Ba2CdF6 [I4/mmm, #139] by DFT-PBEsol -> E_f -3.21 eV/atom
Ca3MgZn2N2Bi2 [Pm, #6] by PET-OMat-S (machine-learned potential) (remark: doubtful: it relaxed to a cell whose proportions differ from the given one's by over 8%) -> E_f -0.55 eV/atom
CsGaCl3 [Pm-3m, #221] by DFT-PBEsol -> E_f -1.47 eV/atom
Hf7TiC2N2 [Pmm2, #25] by DFT-HSE06 (remark: doubtful: it includes the strain energy of another functional's geometry) -> E_f -1.05 eV/atom
MgAg2Cd [P4/mmm, #123] by DFT (LDA) -> E_f -0.19 eV/atom
Zr2V2C3N [R-3m, #166] by DFT-r2SCAN -> E_f -0.84 eV/atom
PbSn2HgTe4 [Imma, #74], Imma ordering, 62% unlike pairs by DFT-PBEsol -> E_f -0.23 eV/atom
NaCoCl3 [Cmc2_1, #36] by rev-vdW-DF2 -> E_f -1.16 eV/atom